Computed values

Formula & Space group & System & Method & Remark & Result \\
\hline
ordered Mg$_{0.5}$Cd$_{0.5}$Se & I$\bar{4}$2d & - & HSE06@PBE & - & computed smallest direct gap 2.444 eV \\
GeSe & - & two-dimensional structure & rev-vdW-DF2 & doubtful & average electron effective mass 0.20 m_0 \\